First-principles data

Formula	Space group	Case	Functional	Remark	Result	experiment
As2Fr4Zn	R-3m	on the lattice of Fr4ZnP2	DFT-PBEsol	without LO-TO splitting	ω_max(Γ) 334 cm^-1	-
CoRu2	C2/c	-	hybrid DFT (HSE06)	doubtful: the cell isn't fully relaxed	net magnetization 0.73 μ_B/atom	-
HfSi2	P6422	on the lattice of TaSi2	SCAN	-	calculated band gap 0.00 eV	unstrained HfSi2 (Cmcm): band gap 0 eV (metallic, no gap)
CoRuScZr	P4mm	-	hybrid DFT (HSE06)	without LO-TO splitting	ω_max(Γ) 317 cm^-1	-
Ga5Hf2Zn	Cmmm	-	DFT (r2SCAN)	-	electronic DOS in a window of about ±0.4 eV centered on the Fermi energy 0.397 states/eV per atom; maximum zone-centre phonon frequency ω_max of the modelled cell 227.3 cm^-1	-
C5Ge3Ti2	P3m1	-	DFT-PBEsol	-	Debye characteristic temperature from elastic data 603.2 K	-
Ag4Al3	Immm	-2% biaxial strain in the (001) plane	DFT-PBEsol	without LO-TO splitting	ω_max(Γ) 293 cm^-1	-
Cl2La2OS3Sn2	Pm	-	MACE-MPA-0 (machine-learned potential)	-	ΔEf -1.79 eV atom⁻¹	-
Cu3Ge2Ni4	P-3m1	-	DFT-PBEsol	-	electronic DOS in a window of about ±0.2 eV centered on the Fermi energy 0.569 states/eV per atom	-
Sc2Pd2ZnAu	Amm2	-	r2SCAN+SOC	-	ΔEf -0.83 eV atom⁻¹	-
BaMgHg2Al2	P-3m1	-	DFT-PBEsol	-	elastic tensor component C33 73.99 GPa; elastic tensor component C44 15.70 GPa; Poisson's ratio (Hill) 0.301; longitudinal acoustic velocity (polycrystalline average) 3.430 km s⁻¹; transverse elastic wave velocity in the polycrystal 1.831 km s⁻¹; Debye characteristic temperature from elastic data 210.3 K	-
CdSi2SrZn	I-4m2	-	HSE12s	-	calculated band gap 0.00 eV	-
BaBi2S5Sr	Cm	-	DFT (r2SCAN)	-	total (electronic + ionic) dielectric constant 51.7	-
AgBCo	P4/nmm	-	DFT (r2SCAN)	-	ρλ figure of merit for c-axis transport 15.86 10⁻¹⁶ Ω m²	-
SrAl2C2	P-3m1	-	RPA@r2SCAN	-	ΔEf -0.29 eV atom⁻¹	-
GaLiSrZn2	Imm2	-	r2SCAN+SOC	-	mean atomic volume 21.1 Å^3/atom	-